Relaxed structures from a DFT study of these cases, among others:
- the reaction 2 N(surface) + 3 H2O(g) → 3 O(surface) + 2 NH3(g) on a rearranged form of bare β-Si3N4(0001), after replacing 2 N by 3 O at 0.7 places per nm²
- the reaction 2 N(surface) + 3/2 O2(g) → 3 O(surface) + N2(g) on a rearranged form of bare β-Si3N4(0001), after replacing 2 N by 3 O at 0.7 places per nm²
- the reaction 2 N(surface) + 3 H2O(g) → 3 O(surface) + 2 NH3(g) on a rearranged form of bare β-Si3N4(0001), after replacing 2 N by 3 O at 1.3 places per nm²
- the reaction 2 N(surface) + 3/2 O2(g) → 3 O(surface) + N2(g) on a rearranged form of bare β-Si3N4(0001), after replacing 2 N by 3 O at 1.3 places per nm²
- the reaction 2 N(surface) + 3 H2O(g) → 3 O(surface) + 2 NH3(g) on a rearranged form of bare β-Si3N4(0001), after replacing 2 N by 3 O at 2.0 places per nm²
- the reaction 2 N(surface) + 3/2 O2(g) → 3 O(surface) + N2(g) on a rearranged form of bare β-Si3N4(0001), after replacing 2 N by 3 O at 2.0 places per nm²
- the reaction 2 N(surface) + 3 H2O(g) → 3 O(surface) + 2 NH3(g) on a rearranged form of bare β-Si3N4(0001), after replacing 2 N by 3 O at 2.7 places per nm²
- the reaction 2 N(surface) + 3/2 O2(g) → 3 O(surface) + N2(g) on a rearranged form of bare β-Si3N4(0001), after replacing 2 N by 3 O at 2.7 places per nm²

They can include metastable forms and reference structures, such as a clean host or a free molecule. Learned potentials proposed many of the starting structures, and made any amorphous part.

The surface at one coverage (H18N58O3Si45), relaxed in r2SCAN+rVV10 with the first 60 atoms held:
124
Lattice="13.1581 0 0 -6.5791 11.3953 0 0 0 27" pbc="T T F"
H 10.907 0.976 2
H 6.859 1.361 2
H 1.971 1.461 2
H 4.328 4.775 2
H 0.28 5.159 2
H 8.55 5.26 2
H -2.251 8.573 2
H 6.859 8.958 2
H 1.971 9.058 2
H 4.546 1.866 2.36
H -0.657 2.727 2.36
H 9.269 3.005 2.359
H -2.033 5.664 2.36
H 5.922 6.525 2.36
H 2.689 6.803 2.359
H 4.546 9.463 2.36
H -0.657 10.323 2.36
H -3.89 10.602 2.359
N 8.772 0 3.197
Si 10.487 0.212 3.197
Si 7.731 1.379 3.197
Si 1.52 2.207 3.197
N -0.203 2.392 3.197
N 4.609 2.426 3.197
N 8.752 2.779 3.197
N 2.193 3.798 3.197
Si 3.908 4.011 3.197
Si 1.152 5.177 3.197
Si 8.099 6.006 3.197
N -1.97 6.225 3.197
N 6.376 6.191 3.197
N 2.173 6.577 3.197
N -4.386 7.597 3.197
Si -2.672 7.809 3.197
Si 7.731 8.975 3.197
Si 1.52 9.804 3.197
N -0.203 9.989 3.197
N 4.609 10.023 3.197
N -4.406 10.375 3.197
N 4.386 0 4.649
N 10.985 1.02 4.649
N 1.97 1.372 4.649
N 6.783 1.406 4.649
Si 5.059 1.591 4.649
Si -1.152 2.42 4.649
Si 9.251 3.586 4.649
N -2.193 3.799 4.649
N 4.406 4.818 4.649
N 0.203 5.205 4.649
N 8.549 5.171 4.649
Si -1.52 5.389 4.649
Si 5.427 6.218 4.649
Si 2.672 7.384 4.649
N 4.386 7.597 4.649
N -2.173 8.617 4.649
N 1.97 8.969 4.649
N 6.782 9.003 4.649
Si 5.059 9.188 4.649
Si -1.152 10.017 4.649
Si -3.908 11.183 4.649
N -4.366 7.583 6.001
Si 10.468 0.195 6.058
Si 7.773 1.361 6.135
Si 1.428 2.178 6.117
N 4.707 2.419 6.145
N -0.263 2.488 6.107
N 8.722 2.847 6.108
N 2.217 3.703 6.083
Si 3.911 3.977 6.063
Si 1.224 5.113 6.065
Si 8.079 6.049 6.051
N -1.851 6.26 6.124
N 2.203 6.561 6.103
Si -2.674 7.802 6.051
Si 7.791 8.953 6.068
Si 1.445 9.785 6.12
N -0.252 10.073 6.111
N -4.411 10.394 6.105
N 2.202 11.332 6.104
N 6.361 6.165 6.168
N 4.699 10.015 6.16
N 10.727 1.309 7.295
O 8.731 5.352 7.339
N -2.417 8.866 7.318
N 4.147 5.036 7.356
N 1.568 1.216 7.529
Si -1.248 2.553 7.543
Si 9.229 3.821 7.505
N 1.655 8.812 7.517
N 0.37 4.934 7.593
Si -1.292 5.528 7.626
Si 2.718 7.441 7.588
N 6.987 8.742 7.63
Si -1.236 10.093 7.551
Si -3.936 11.269 7.583
N 6.954 1.191 7.683
Si 5.229 1.636 7.655
Si 5.422 6.132 7.677
Si 5.294 9.268 7.666
N 4.355 0.127 7.756
N -2.184 4.003 7.781
N 4.465 7.693 7.846
Si 0.365 0.411 8.618
Si 0.407 8.007 8.587
N -1.08 6.848 8.724
N 5.406 10.648 8.749
Si 10.955 0.655 8.847
N 8.257 3.307 8.77
N 5.072 2.813 8.852
Si 4.185 4.266 8.909
Si 1.541 5.211 8.853
Si -2.191 8.181 8.892
Si -4.932 9 8.857
N -0.725 1.713 9.038
N 1.72 6.889 8.968
N -0.673 9.297 9.021
N -4.889 10.691 8.988
Si 8.013 1.634 9.134
N 5.83 5.165 9.184
Si 6.605 3.559 9.346
O 9.405 0.767 9.491
N 2.638 4.243 9.524
N -3.754 8.094 9.507
O 6.987 2.128 10.322

The surface at one coverage (H18N58O3Si45), relaxed in r2SCAN+rVV10 with the first 60 atoms held:
124
Lattice="13.1581 0 0 -6.5791 11.3953 0 0 0 27" pbc="T T F"
H 10.907 0.976 2
H 6.859 1.361 2
H 1.971 1.461 2
H 4.328 4.775 2
H 0.28 5.159 2
H 8.55 5.26 2
H -2.251 8.573 2
H 6.859 8.958 2
H 1.971 9.058 2
H 4.546 1.866 2.36
H -0.657 2.727 2.36
H 9.269 3.005 2.359
H -2.033 5.664 2.36
H 5.922 6.525 2.36
H 2.689 6.803 2.359
H 4.546 9.463 2.36
H -0.657 10.323 2.36
H -3.89 10.602 2.359
N 8.772 0 3.197
Si 10.487 0.212 3.197
Si 7.731 1.379 3.197
Si 1.52 2.207 3.197
N -0.203 2.392 3.197
N 4.609 2.426 3.197
N 8.752 2.779 3.197
N 2.193 3.798 3.197
Si 3.908 4.011 3.197
Si 1.152 5.177 3.197
Si 8.099 6.006 3.197
N -1.97 6.225 3.197
N 6.376 6.191 3.197
N 2.173 6.577 3.197
N -4.386 7.597 3.197
Si -2.672 7.809 3.197
Si 7.731 8.975 3.197
Si 1.52 9.804 3.197
N -0.203 9.989 3.197
N 4.609 10.023 3.197
N -4.406 10.375 3.197
N 4.386 0 4.649
N 10.985 1.02 4.649
N 1.97 1.372 4.649
N 6.783 1.406 4.649
Si 5.059 1.591 4.649
Si -1.152 2.42 4.649
Si 9.251 3.586 4.649
N -2.193 3.799 4.649
N 4.406 4.818 4.649
N 0.203 5.205 4.649
N 8.549 5.171 4.649
Si -1.52 5.389 4.649
Si 5.427 6.218 4.649
Si 2.672 7.384 4.649
N 4.386 7.597 4.649
N -2.173 8.617 4.649
N 1.97 8.969 4.649
N 6.782 9.003 4.649
Si 5.059 9.188 4.649
Si -1.152 10.017 4.649
Si -3.908 11.183 4.649
Si 7.766 1.349 6.031
N -4.401 10.328 6.048
Si 10.457 0.2 6.143
Si 1.562 2.269 6.057
N -0.177 2.431 6.086
N 4.626 2.463 6.134
N 8.787 2.747 6.083
Si 3.909 4.04 6.148
Si 8.108 5.943 6.116
N -1.974 6.218 6.098
N 6.384 6.205 6.089
N 8.789 7.506 6.128
Si -2.675 7.784 6.05
Si 7.777 8.911 6.051
Si 1.476 9.786 6.106
N -0.249 9.877 6.124
N 4.679 10.063 6.121
N 2.176 11.356 6.053
N 2.198 3.887 6.177
Si 1.087 5.218 6.194
N 2.09 6.693 6.178
N 6.731 1.248 7.329
Si 5.232 6.429 7.288
N 2.228 1.473 7.359
O 8.508 5.029 7.41
N 6.859 8.807 7.437
Si -3.894 11.219 7.443
Si 5.062 1.476 7.532
N -0.044 4.83 7.503
N -2.398 8.636 7.498
Si -0.662 3.118 7.626
Si 9.199 3.53 7.588
N 4.342 5.041 7.552
Si -1.677 5.439 7.623
Si 5.258 9.343 7.599
Si -1.232 9.894 7.634
N -2.208 11.316 7.559
Si 2.598 7.481 7.714
N 4.401 7.809 7.711
N 2 9.135 7.679
N 10.672 0.807 7.753
N 10.887 3.807 7.793
Si -3.252 7.804 8.729
N -0.104 1.868 8.804
O -2.436 6.378 8.782
Si 7.129 1.617 8.925
N 8.601 2.578 8.897
Si 7.489 9.531 8.91
Si 1.13 10.07 8.861
N -4.826 10.992 8.866
Si 11.914 0.567 8.985
Si 1.583 1.37 8.978
N 2.345 6.49 9.02
N 5.737 10.272 9.017
Si 9.585 1.149 9.108
Si 3.417 5.28 9.121
N -0.417 9.734 9.065
N 5.435 2.072 9.205
N 8.183 0.198 9.43
N -4.599 8.303 9.448
Si 4.04 2.795 9.973
N 2.629 2.027 10.054
O 10.81 0.993 10.167
N 4.123 4.407 10.282

The surface at one coverage (H18N56O6Si45), relaxed in r2SCAN+rVV10 with the first 60 atoms held:
125
Lattice="13.1581 0 0 -6.5791 11.3953 0 0 0 27" pbc="T T F"
H 10.907 0.976 2
H 6.859 1.361 2
H 1.971 1.461 2
H 4.328 4.775 2
H 0.28 5.159 2
H 8.55 5.26 2
H -2.251 8.573 2
H 6.859 8.958 2
H 1.971 9.058 2
H 4.546 1.866 2.36
H -0.657 2.727 2.36
H 9.269 3.005 2.359
H -2.033 5.664 2.36
H 5.922 6.525 2.36
H 2.689 6.803 2.359
H 4.546 9.463 2.36
H -0.657 10.323 2.36
H -3.89 10.602 2.359
N 8.772 0 3.197
Si 10.487 0.212 3.197
Si 7.731 1.379 3.197
Si 1.52 2.207 3.197
N -0.203 2.392 3.197
N 4.609 2.426 3.197
N 8.752 2.779 3.197
N 2.193 3.798 3.197
Si 3.908 4.011 3.197
Si 1.152 5.177 3.197
Si 8.099 6.006 3.197
N -1.97 6.225 3.197
N 6.376 6.191 3.197
N 2.173 6.577 3.197
N -4.386 7.597 3.197
Si -2.672 7.809 3.197
Si 7.731 8.975 3.197
Si 1.52 9.804 3.197
N -0.203 9.989 3.197
N 4.609 10.023 3.197
N -4.406 10.375 3.197
N 4.386 0 4.649
N 10.985 1.02 4.649
N 1.97 1.372 4.649
N 6.783 1.406 4.649
Si 5.059 1.591 4.649
Si -1.152 2.42 4.649
Si 9.251 3.586 4.649
N -2.193 3.799 4.649
N 4.406 4.818 4.649
N 0.203 5.205 4.649
N 8.549 5.171 4.649
Si -1.52 5.389 4.649
Si 5.427 6.218 4.649
Si 2.672 7.384 4.649
N 4.386 7.597 4.649
N -2.173 8.617 4.649
N 1.97 8.969 4.649
N 6.782 9.003 4.649
Si 5.059 9.188 4.649
Si -1.152 10.017 4.649
Si -3.908 11.183 4.649
N 2.162 11.337 5.923
Si 7.812 1.363 5.969
N 8.784 2.789 6.049
N 2.193 3.724 6.043
Si 10.388 0.214 6.093
Si 1.478 2.169 6.104
N 4.75 2.429 6.142
Si 3.903 3.962 6.051
Si 1.201 5.123 6.08
Si 8.052 5.994 6.137
N 6.36 6.269 6.1
N 2.17 6.571 6.072
Si -2.707 7.775 6.114
Si 1.515 9.787 6.089
N -0.203 9.958 6.106
N 4.562 10.047 6.09
N -4.276 10.397 6.126
N -0.273 2.209 6.197
N -1.914 6.175 6.186
N 8.725 7.602 6.226
Si 7.731 9.071 6.187
O 2.225 1.399 7.325
N 4.199 5.019 7.314
N 7.099 1.173 7.487
Si 9.363 3.634 7.538
N 8.28 4.986 7.511
Si 5.41 6.21 7.541
Si 2.773 7.408 7.463
N -2.264 8.728 7.486
N 2.042 8.987 7.509
Si -3.644 11.336 7.479
N 10.296 1.203 7.567
Si 5.46 1.702 7.612
N 0.432 4.986 7.644
Si 4.982 9.302 7.605
N 6.737 9.487 7.605
Si -1.082 10.026 7.577
Si 11.846 2.056 7.672
Si -1.317 5.312 7.719
N 4.472 7.649 7.657
N 4.631 0.126 7.774
N -2.058 3.719 7.789
Si 8.572 1.361 8.45
Si 7.084 4.113 8.606
N 5.581 3.002 8.732
Si -1.467 7.865 8.696
N -0.44 0.902 8.751
Si -5.939 10.74 8.751
O -4.337 10.754 8.82
N 8.475 2.998 8.905
Si 4.444 4.333 8.892
Si 1.689 5.258 8.851
N 1.863 6.943 8.908
N 4.33 10.137 8.935
N 5.98 5.423 9.004
Si 1.327 8.593 9.043
N -0.317 9.104 8.954
N -1.548 6.312 9.052
O 8.507 0.187 9.528
N 2.857 4.312 9.481
Si 5.279 11.25 9.876
Si 3.046 10.498 9.982
O 2.114 9.225 10.341
O 6.637 10.422 10.254
O 4.069 11.39 10.976

The surface at one coverage (H18N56O6Si45), relaxed in r2SCAN+rVV10 with the first 60 atoms held:
125
Lattice="13.1581 0 0 -6.5791 11.3953 0 0 0 27" pbc="T T F"
H 10.907 0.976 2
H 6.859 1.361 2
H 1.971 1.461 2
H 4.328 4.775 2
H 0.28 5.159 2
H 8.55 5.26 2
H -2.251 8.573 2
H 6.859 8.958 2
H 1.971 9.058 2
H 4.546 1.866 2.36
H -0.657 2.727 2.36
H 9.269 3.005 2.359
H -2.033 5.664 2.36
H 5.922 6.525 2.36
H 2.689 6.803 2.359
H 4.546 9.463 2.36
H -0.657 10.323 2.36
H -3.89 10.602 2.359
N 8.772 0 3.197
Si 10.487 0.212 3.197
Si 7.731 1.379 3.197
Si 1.52 2.207 3.197
N -0.203 2.392 3.197
N 4.609 2.426 3.197
N 8.752 2.779 3.197
N 2.193 3.798 3.197
Si 3.908 4.011 3.197
Si 1.152 5.177 3.197
Si 8.099 6.006 3.197
N -1.97 6.225 3.197
N 6.376 6.191 3.197
N 2.173 6.577 3.197
N -4.386 7.597 3.197
Si -2.672 7.809 3.197
Si 7.731 8.975 3.197
Si 1.52 9.804 3.197
N -0.203 9.989 3.197
N 4.609 10.023 3.197
N -4.406 10.375 3.197
N 4.386 0 4.649
N 10.985 1.02 4.649
N 1.97 1.372 4.649
N 6.783 1.406 4.649
Si 5.059 1.591 4.649
Si -1.152 2.42 4.649
Si 9.251 3.586 4.649
N -2.193 3.799 4.649
N 4.406 4.818 4.649
N 0.203 5.205 4.649
N 8.549 5.171 4.649
Si -1.52 5.389 4.649
Si 5.427 6.218 4.649
Si 2.672 7.384 4.649
N 4.386 7.597 4.649
N -2.173 8.617 4.649
N 1.97 8.969 4.649
N 6.782 9.003 4.649
Si 5.059 9.188 4.649
Si -1.152 10.017 4.649
Si -3.908 11.183 4.649
Si 7.792 8.92 6.048
N 8.771 0.009 6.094
Si 10.474 0.178 6.098
Si 7.755 1.389 6.088
Si 1.523 2.249 6.101
N -0.22 2.407 6.128
N 4.571 2.441 6.081
N 8.783 2.779 6.119
N 2.139 3.849 6.142
Si 3.851 4.036 6.109
Si 1.083 5.203 6.147
Si 8.121 5.998 6.088
N -1.96 6.2 6.095
N 6.402 6.202 6.085
N 2.161 6.585 6.135
N -4.336 7.554 6.1
Si -2.632 7.778 6.083
Si 1.505 9.832 6.088
N -0.231 9.963 6.123
N 4.65 10.008 6.139
N -4.391 10.36 6.079
O 8.62 5.142 7.365
O 0.056 5.165 7.43
N 6.857 8.798 7.442
N 10.968 0.978 7.548
N 6.751 1.349 7.459
N 2.155 1.477 7.463
Si 5.048 1.587 7.495
N 4.331 4.906 7.482
Si 5.45 6.229 7.513
Si 2.723 7.419 7.538
N -2.321 8.682 7.519
N 2.123 9.045 7.454
Si -3.896 11.224 7.494
Si -1.178 2.436 7.579
Si 9.185 3.636 7.594
Si 5.198 9.157 7.584
Si -1.2 9.962 7.589
N 4.397 0 7.724
Si -1.585 5.458 7.67
N 4.432 7.612 7.714
N 10.927 3.778 7.767
Si 11.964 0.28 8.72
O 8.3 3.019 8.84
Si -3.074 7.701 8.809
N -0.239 1.661 8.939
O 6.129 5.64 8.907
N -2.185 6.346 8.929
Si 7.593 9.362 8.909
N -0.13 9.73 8.944
N -4.909 10.92 8.867
Si 7.029 2.004 9.027
N 5.213 2.614 8.978
O 1.853 7.218 8.974
Si 1.37 8.79 8.959
Si 1.478 1.27 9.073
Si 4.948 4.481 9.055
N 5.53 10.075 9.056
N -4.459 8.267 9.45
Si 0.69 10.815 9.978
Si 3.684 2.839 10.171
N 7.204 0.971 10.314
N 2.414 1.88 10.284
O 1.875 9.724 10.26
N 4.019 4.413 10.431

The surface at one coverage (H18N56O6Si45), relaxed in r2SCAN+rVV10 with the first 60 atoms held:
125
Lattice="13.1581 0 0 -6.5791 11.3953 0 0 0 27" pbc="T T F"
H 10.907 0.976 2
H 6.859 1.361 2
H 1.971 1.461 2
H 4.328 4.775 2
H 0.28 5.159 2
H 8.55 5.26 2
H -2.251 8.573 2
H 6.859 8.958 2
H 1.971 9.058 2
H 4.546 1.866 2.36
H -0.657 2.727 2.36
H 9.269 3.005 2.359
H -2.033 5.664 2.36
H 5.922 6.525 2.36
H 2.689 6.803 2.359
H 4.546 9.463 2.36
H -0.657 10.323 2.36
H -3.89 10.602 2.359
N 8.772 0 3.197
Si 10.487 0.212 3.197
Si 7.731 1.379 3.197
Si 1.52 2.207 3.197
N -0.203 2.392 3.197
N 4.609 2.426 3.197
N 8.752 2.779 3.197
N 2.193 3.798 3.197
Si 3.908 4.011 3.197
Si 1.152 5.177 3.197
Si 8.099 6.006 3.197
N -1.97 6.225 3.197
N 6.376 6.191 3.197
N 2.173 6.577 3.197
N -4.386 7.597 3.197
Si -2.672 7.809 3.197
Si 7.731 8.975 3.197
Si 1.52 9.804 3.197
N -0.203 9.989 3.197
N 4.609 10.023 3.197
N -4.406 10.375 3.197
N 4.386 0 4.649
N 10.985 1.02 4.649
N 1.97 1.372 4.649
N 6.783 1.406 4.649
Si 5.059 1.591 4.649
Si -1.152 2.42 4.649
Si 9.251 3.586 4.649
N -2.193 3.799 4.649
N 4.406 4.818 4.649
N 0.203 5.205 4.649
N 8.549 5.171 4.649
Si -1.52 5.389 4.649
Si 5.427 6.218 4.649
Si 2.672 7.384 4.649
N 4.386 7.597 4.649
N -2.173 8.617 4.649
N 1.97 8.969 4.649
N 6.782 9.003 4.649
Si 5.059 9.188 4.649
Si -1.152 10.017 4.649
Si -3.908 11.183 4.649
Si 7.791 1.345 6.012
Si 1.538 2.288 6.006
N 2.161 3.875 6.045
Si 7.795 8.895 6.034
Si 10.462 0.26 6.127
N -0.191 2.424 6.09
N 4.634 2.42 6.089
N 8.809 2.737 6.082
Si 8.099 5.934 6.104
N -1.955 6.22 6.099
N 6.374 6.248 6.132
N 8.783 7.505 6.118
Si -2.664 7.775 6.074
Si 1.472 9.788 6.106
N -0.244 9.881 6.123
N 4.778 10.198 6.061
N -4.456 10.352 6.083
N 2.199 11.347 6.053
Si 3.874 3.967 6.189
Si 1.089 5.21 6.181
N 2.156 6.668 6.213
N 6.777 1.203 7.316
N 2.247 1.491 7.289
O 8.496 5.02 7.39
Si -3.857 11.242 7.446
Si 5.121 1.461 7.456
N -0.001 4.865 7.511
Si 5.883 7.134 7.523
N 4.425 8.02 7.478
N -2.443 8.692 7.486
N 6.808 8.702 7.473
N -2.184 11.331 7.55
Si -0.649 3.21 7.588
Si 9.232 3.56 7.578
Si 2.776 7.562 7.61
Si 5.23 9.532 7.554
Si -1.238 9.882 7.629
Si -1.671 5.521 7.713
N 1.986 9.123 7.698
N 10.687 0.829 7.758
N 10.912 3.825 7.761
N 4.104 4.31 7.88
N -0.061 1.977 8.811
Si -3.177 7.804 8.815
Si 1.601 1.496 8.857
Si 7.139 1.659 8.896
N 8.613 2.604 8.886
O 5.697 6.284 8.896
N -2.371 6.394 8.935
O 2.912 6.588 8.937
Si 1.125 10.104 8.859
N 5.846 10.403 8.943
N -4.756 11.136 8.938
Si 11.948 0.685 8.973
Si 4.208 5.57 9.035
Si 7.556 9.643 8.979
Si 9.593 1.181 9.114
N 5.433 2.153 9.096
N -0.42 9.772 9.066
Si 4.095 3.209 9.322
N 8.195 0.227 9.438
N -4.547 8.451 9.444
O 2.695 2.408 9.69
O 10.843 1.054 10.162
O 4.203 4.532 10.304

The surface at one coverage (H18N54O9Si45), relaxed in r2SCAN+rVV10 with the first 60 atoms held:
126
Lattice="13.1581 0 0 -6.5791 11.3953 0 0 0 27" pbc="T T F"
H 10.907 0.976 2
H 6.859 1.361 2
H 1.971 1.461 2
H 4.328 4.775 2
H 0.28 5.159 2
H 8.55 5.26 2
H -2.251 8.573 2
H 6.859 8.958 2
H 1.971 9.058 2
H 4.546 1.866 2.36
H -0.657 2.727 2.36
H 9.269 3.005 2.359
H -2.033 5.664 2.36
H 5.922 6.525 2.36
H 2.689 6.803 2.359
H 4.546 9.463 2.36
H -0.657 10.323 2.36
H -3.89 10.602 2.359
N 8.772 0 3.197
Si 10.487 0.212 3.197
Si 7.731 1.379 3.197
Si 1.52 2.207 3.197
N -0.203 2.392 3.197
N 4.609 2.426 3.197
N 8.752 2.779 3.197
N 2.193 3.798 3.197
Si 3.908 4.011 3.197
Si 1.152 5.177 3.197
Si 8.099 6.006 3.197
N -1.97 6.225 3.197
N 6.376 6.191 3.197
N 2.173 6.577 3.197
N -4.386 7.597 3.197
Si -2.672 7.809 3.197
Si 7.731 8.975 3.197
Si 1.52 9.804 3.197
N -0.203 9.989 3.197
N 4.609 10.023 3.197
N -4.406 10.375 3.197
N 4.386 0 4.649
N 10.985 1.02 4.649
N 1.97 1.372 4.649
N 6.783 1.406 4.649
Si 5.059 1.591 4.649
Si -1.152 2.42 4.649
Si 9.251 3.586 4.649
N -2.193 3.799 4.649
N 4.406 4.818 4.649
N 0.203 5.205 4.649
N 8.549 5.171 4.649
Si -1.52 5.389 4.649
Si 5.427 6.218 4.649
Si 2.672 7.384 4.649
N 4.386 7.597 4.649
N -2.173 8.617 4.649
N 1.97 8.969 4.649
N 6.782 9.003 4.649
Si 5.059 9.188 4.649
Si -1.152 10.017 4.649
Si -3.908 11.183 4.649
N 8.777 0.023 6.043
Si 7.785 8.93 6.046
Si 10.487 0.18 6.11
Si 7.763 1.388 6.078
Si 1.51 2.241 6.112
N -0.232 2.406 6.143
N 4.572 2.417 6.101
N 8.775 2.792 6.11
Si 3.856 4.019 6.118
Si 8.103 5.995 6.083
N -1.98 6.2 6.086
N 6.391 6.187 6.095
N -4.337 7.551 6.116
Si -2.645 7.782 6.053
N -0.23 9.945 6.12
Si 1.514 9.856 6.065
N 4.646 10.006 6.127
N -4.369 10.348 6.083
N 2.13 3.851 6.156
Si 1.089 5.22 6.156
N 2.144 6.615 6.161
O 8.685 5.173 7.35
O 0.03 5.235 7.444
N 6.838 8.76 7.403
N 2.148 9.132 7.443
N 6.782 1.322 7.458
N 2.121 1.452 7.472
Si 5.085 1.551 7.515
N 4.351 4.867 7.494
Si 5.427 6.227 7.53
N -2.316 8.638 7.516
Si -3.892 11.215 7.519
N 10.917 0.952 7.567
Si -1.179 2.33 7.614
Si 9.191 3.638 7.571
Si -1.614 5.396 7.584
Si 2.689 7.488 7.569
Si 5.197 9.172 7.577
Si -1.169 9.918 7.597
N 4.409 7.616 7.72
N -2.158 11.351 7.739
N 10.939 3.765 7.787
Si -3.234 7.738 8.683
O 8.28 3.095 8.801
O -2.341 6.351 8.755
O -0.163 9.52 8.84
O 6.129 5.629 8.915
Si 1.362 8.964 8.947
Si 7.442 9.419 8.891
N -4.882 10.889 8.891
Si 11.64 0.298 9.035
N -0.321 1.592 8.994
Si 7.11 1.965 9.023
N 5.27 2.549 9.016
O 1.789 7.359 8.992
N 5.61 10.072 9.028
Si 1.391 1.227 9.074
Si 4.98 4.431 9.064
N -4.582 8.229 9.394
O 2.114 9.816 10.131
Si 8.861 0.023 10.185
O 10.404 0.443 10.164
N 7.553 0.935 10.229
Si 3.655 2.8 10.173
N 2.358 1.88 10.258
N 4.026 4.368 10.423

The surface at one coverage (H18N54O9Si45), relaxed in r2SCAN+rVV10 with the first 60 atoms held:
126
Lattice="13.1581 0 0 -6.5791 11.3953 0 0 0 27" pbc="T T F"
H 10.907 0.976 2
H 6.859 1.361 2
H 1.971 1.461 2
H 4.328 4.775 2
H 0.28 5.159 2
H 8.55 5.26 2
H -2.251 8.573 2
H 6.859 8.958 2
H 1.971 9.058 2
H 4.546 1.866 2.36
H -0.657 2.727 2.36
H 9.269 3.005 2.359
H -2.033 5.664 2.36
H 5.922 6.525 2.36
H 2.689 6.803 2.359
H 4.546 9.463 2.36
H -0.657 10.323 2.36
H -3.89 10.602 2.359
N 8.772 0 3.197
Si 10.487 0.212 3.197
Si 7.731 1.379 3.197
Si 1.52 2.207 3.197
N -0.203 2.392 3.197
N 4.609 2.426 3.197
N 8.752 2.779 3.197
N 2.193 3.798 3.197
Si 3.908 4.011 3.197
Si 1.152 5.177 3.197
Si 8.099 6.006 3.197
N -1.97 6.225 3.197
N 6.376 6.191 3.197
N 2.173 6.577 3.197
N -4.386 7.597 3.197
Si -2.672 7.809 3.197
Si 7.731 8.975 3.197
Si 1.52 9.804 3.197
N -0.203 9.989 3.197
N 4.609 10.023 3.197
N -4.406 10.375 3.197
N 4.386 0 4.649
N 10.985 1.02 4.649
N 1.97 1.372 4.649
N 6.783 1.406 4.649
Si 5.059 1.591 4.649
Si -1.152 2.42 4.649
Si 9.251 3.586 4.649
N -2.193 3.799 4.649
N 4.406 4.818 4.649
N 0.203 5.205 4.649
N 8.549 5.171 4.649
Si -1.52 5.389 4.649
Si 5.427 6.218 4.649
Si 2.672 7.384 4.649
N 4.386 7.597 4.649
N -2.173 8.617 4.649
N 1.97 8.969 4.649
N 6.782 9.003 4.649
Si 5.059 9.188 4.649
Si -1.152 10.017 4.649
Si -3.908 11.183 4.649
Si -2.717 7.77 6.023
N 2.223 11.372 5.996
Si 10.493 0.176 6.09
Si 7.801 1.353 6.058
Si 1.495 2.24 6.112
N -0.235 2.396 6.131
N 4.604 2.423 6.109
N 8.767 2.796 6.105
N 2.151 3.828 6.113
Si 3.864 4.011 6.103
Si 1.142 5.215 6.121
Si 8.081 5.989 6.095
N -1.973 6.21 6.093
N 6.358 6.187 6.139
N 8.75 7.553 6.056
Si 7.764 8.952 6.096
Si 1.496 9.84 6.077
N -0.22 10.011 6.101
N 4.714 10.006 6.146
N -4.42 10.405 6.106
N 2.174 6.623 6.17
N -2.393 8.766 7.308
O 0.127 5.165 7.406
O 8.676 5.167 7.366
N 10.767 1.085 7.483
N 6.862 1.202 7.461
N 2.032 1.479 7.545
Si 5.175 1.601 7.521
N 4.287 4.857 7.499
N 1.949 9.099 7.522
Si -1.204 9.954 7.531
Si -3.874 11.287 7.521
Si -1.221 2.346 7.568
Si 9.254 3.649 7.55
Si -1.486 5.425 7.57
Si 5.367 6.205 7.574
Si 2.661 7.521 7.614
Si 5.237 9.197 7.622
N 4.428 0.04 7.73
N 4.413 7.656 7.75
N 6.962 8.832 7.658
N -2.173 3.824 7.772
O 8.439 3.023 8.821
O -1.792 6.464 8.787
N -0.476 1.503 8.934
Si 7.151 2.055 8.921
N 5.535 2.7 8.885
Si -2.237 8.048 8.862
N -0.628 9.047 8.948
Si -4.959 9.177 8.891
O 5.034 10.22 8.856
N -4.831 10.856 8.94
Si 11.272 0.425 9.025
Si 4.918 4.317 9.031
O 6.002 5.598 8.994
O 1.79 7.282 9.04
Si 1.07 8.798 9.002
Si 1.183 1.133 9.059
N -3.771 8.279 9.52
O 7.425 0.962 10.124
O 1.688 9.835 10.152
Si 2.13 11.374 10.182
N 10.172 0.592 10.251
Si 2.857 3.111 10.334
N 3.807 4.379 10.318
N 1.863 1.897 10.419
